Computed values

An O atom (bonded to 1 In, 1 Ga and 2 Zn; 3.21 Å from the defect) at an O vacancy holding two H (charge +2; as one H on metal and a hydroxyl; the missing O was bonded to 3 In and 1 Ga; nearest metals Ga at 1.9 Å, In at 2.3 Å, In at 2.4 Å, In at 2.6 Å and In at 3.5 Å) in reduced-density amorphous InGaZnO4 (ρ = 5.53 g cm⁻³) was studied in HSE06 on r2SCAN geometries (remark: such values missed their lab check; a learned potential made the glass; includes a lasting rearrangement of the glass), where its NQCC C_Q for ¹⁷O equals 1.73 MHz.